Simulation summary

1. NdNiAl(101) surface (space group Pnma): RPBE (remark: on (101), nearest to Ni) ΔE‡(N2* dissociation, RPBE) 0.58 eV, N2 dissociation TS energy (RPBE) -0.11 eV
2. zinc blende ZnPo: r2SCAN+rVV10 formation enthalpy -0.27 eV/atom
3. GaP, doped with 10^15.6 cm⁻³ Mg, grown at 800 °C with anion share 0.5 and 10^−1 bar of hydrogen, annealed at 475 °C: our DFT code (r2SCAN) log₁₀ of the hole density in cm⁻³ 15.60, supersaturation of the dopant -0.952 eV
4. Ir2ZrGa (space group Fm-3m): DFT-r2SCAN crystallographic density Dx 14.15 g cm⁻³, cohesion energy 6.42 eV/atom, N(EF) 0.283 per eV per atom
5. BiICl2 (space group C2/m), (111) surface: optB86b-vdW specific surface energy 0.23 J m⁻²
6. cation-initiated In4PAs3-on-Al3GaSb4 heterostructure containing Ge–Ge atom pairs, with the substrate under +0% strain: HSE06 with PBE spin-orbit shift and PBE potential alignment (remark: positive if it keeps its carrier in the second material) ΔEv 0.524 eV, CBO -1.06 eV
7. ZnS2 (space group Pa-3): DFT-r2SCAN net spin moment 0.00 μB per atom
8. crystal of GaSb with beryllium doping of 10^19.2 per cm³, thermally annealed at 400 °C following 700 °C growth at anion share 0.8 under hydrogen at 10^−1 bar: VASP (PBEsol) log₁₀ of the hole density in cm⁻³ 19.46, acceptor level EA 0.0100 eV, solid solubility as log10(atoms/cm³) 20.50, supersaturation of the dopant -0.572 eV
9. Zr2As3Se (space group P4/nmm): DFT-r2SCAN theoretical electronic band gap 0.00 eV
10. beryllium (space group Im-3m): DFT-r2SCAN net spin moment 0.00 μB per atom
11. Hf5Pt4Bi (space group Pmmn): r2SCAN+rVV10 crystallographic density Dx 15.45 g cm⁻³, E_hull (compound itself excluded from the hull) 48 meV/atom, cohesion energy 7.02 eV/atom, N(EF) 0.61 per eV per atom
12. PH3 adsorbed at the Zn site of MgO(001) under +1% strain: CCSD(T) embedded in MP2 and periodic PBE-D3 binding energy 0.238 eV
13. CuBTe2 (space group I-42d): r2SCAN+rVV10 cell volume per atom 21.4 Å³/atom
14. bismuth orthophosphate (space group P21/m): r2SCAN+rVV10 formation enthalpy -2.14 eV/atom; vs experiment: BiPO4 (monoclinic, P21/c): formation enthalpy -1173 kJ/mol, or -2.026 eV/atom
15. HfSiS4 (space group C2/m): r2SCAN+rVV10 cell volume per atom 22.7 Å³/atom
16. La2Ir2Al(010) surface (space group Cmce): RPBE activation barrier Ea for dissociating gaseous N2 on the surface, calculated with the RPBE functional 0.52 eV, ΔE‡(N2* dissociation, RPBE) 1.23 eV, N2 dissociation TS energy (RPBE) 0.52 eV, DFT-RPBE adsorption energy Ead of molecularly adsorbed N2 -0.71 eV, DFT-RPBE energy of side-by-side N2 dissociation products -1.42 eV
17. SmNiGe (space group P4/nmm): DFT-r2SCAN formation enthalpy -0.76 eV/atom
18. Pt3In7 (space group Im-3m): DFT-PBE net spin moment 0.00 μB per atom
19. WCr3B4 (space group Imm2): DFT-r2SCAN formation enthalpy -0.40 eV/atom
20. CaAgSi (space group Pnma): DFT-r2SCAN cell volume per atom 20.7 Å³/atom
21. Lu2Ir2Bi (space group I4/mmm): r2SCAN+rVV10 formation enthalpy -0.49 eV/atom
22. LaTi3SnSb3 (space group Fmmm): DFT-r2SCAN cell volume per atom 23.1 Å³/atom
23. TiNiGe (space group Pnma), interstitial O: BEEF-vdW binding energy for single-O insertion 1.47 eV, lattice volume expansion due to a single oxygen interstitial 9.6 Å^3, difference in total cell magnetic moment (with minus without one interstitial O atom) 0.00 μ_B
24. rhodium monoboride (space group P-6m2): r2SCAN+rVV10 crystallographic density Dx 9.16 g cm⁻³, E_hull (compound itself excluded from the hull) 154 meV/atom, cohesion energy 6.34 eV/atom, N(EF) 0.35 per eV per atom